According to HSE06, CoCrF6 (space group R-3, No. 148) (constrained to the CoWF6 lattice) has a magnetization M of 0.62 μB/atom. According to r2SCAN+D3(BJ), ScBiSb2Se2Te4 (space group Pm, No. 6) (under biaxial strain of +0.5% in the (010) plane) has a calculated band gap of 0.84 eV. According to SevenNet-0 (machine-learned potential), CdPbSe2 (space group P4/mmm) has an incompressibility of 51 GPa. According to r2SCAN, RuCo2Ni2 (space group R-3m, No. 166) (under biaxial strain of -0.8% in the (0001) plane) has an out-of-plane strain normal to (0001) of 0.479 %.